formula, symmetry, theory, result, measured
cubic CsSnI3, Pm-3m, DFT (r2SCAN), density ρ 4.36 g/cm3; decomposition energy (negative if stable) 14 meV atom⁻¹; crystal binding energy relative to isolated atoms 2.60 eV/atom, -
Tl3BrF2, "Cmcm, #63", DFT-PBEsol, density ρ 7.22 g/cm3, -
Li2CdSe2, "P3m1, #156", r2SCAN+rVV10, density ρ 4.50 g/cm3; crystal binding energy relative to isolated atoms 3.10 eV/atom, -
Pb3O(OH)2I2, C2/m, DFT (r2SCAN), density ρ 6.32 g/cm3; decomposition energy (negative if stable) 15 meV atom⁻¹; crystal binding energy relative to isolated atoms 3.50 eV/atom, -
Na2TiF6, P-31c, DFT (r2SCAN), density ρ 2.85 g/cm3; crystal binding energy relative to isolated atoms 4.80 eV/atom, "Na2TiF6 (hexagonal, P-3m1): density = 2.78 g/cm³"
NiSnO2(OH)2, "Pc, #7", r2SCAN+rVV10, density ρ 5.24 g/cm3; decomposition energy (negative if stable) 42 meV atom⁻¹; crystal binding energy relative to isolated atoms 4.46 eV/atom, -
SrZr2SnS6, Pmc21, DFT (r2SCAN), density ρ 4.04 g/cm3; decomposition energy (negative if stable) 13 meV atom⁻¹; crystal binding energy relative to isolated atoms 5.09 eV/atom, -
Cs2CoS3, C2/m, DFT (r2SCAN), density ρ 3.52 g/cm3; decomposition energy (negative if stable) 55 meV atom⁻¹; crystal binding energy relative to isolated atoms 3.39 eV/atom, -
LiBe3O2F3, "I-4m2, #119", DFT (r2SCAN), density ρ 2.81 g/cm3; decomposition energy (negative if stable) 71 meV atom⁻¹; crystal binding energy relative to isolated atoms 5.50 eV/atom, -
GdBiS3, "R3c, #161", r2SCAN+rVV10, density ρ 5.78 g/cm3; decomposition energy (negative if stable) 60 meV atom⁻¹; crystal binding energy relative to isolated atoms 4.58 eV/atom, -
SbSe2F6, P-1, r2SCAN+D4, density ρ 4.31 g/cm3; decomposition energy (negative if stable) 5 meV atom⁻¹, -
Cu3HfTe3I, "R3m, #160", r2SCAN+rVV10, density ρ 6.76 g/cm3; decomposition energy (negative if stable) 68 meV atom⁻¹; crystal binding energy relative to isolated atoms 3.92 eV/atom, -
HoNiSb2, P4/nmm, DFT (r2SCAN), density ρ 8.84 g/cm3; decomposition energy (negative if stable) 71 meV atom⁻¹; Fermi-level density of states 0.56 per eV per atom, -
Hg3Ga4Se9, "P1, #1", r2SCAN+rVV10, density ρ 6.37 g/cm3; decomposition energy (negative if stable) 10 meV atom⁻¹; crystal binding energy relative to isolated atoms 2.96 eV/atom, -
PtSeS, "P3m1, #156", DFT (r2SCAN), density ρ 7.85 g/cm3; decomposition energy (negative if stable) 12 meV atom⁻¹, -
ThNi2, "I4_1/amd, #141", DFT (r2SCAN), density ρ 10.67 g/cm3; decomposition energy (negative if stable) 20 meV atom⁻¹; crystal binding energy relative to isolated atoms 5.46 eV/atom; Fermi-level density of states 0.80 per eV per atom, -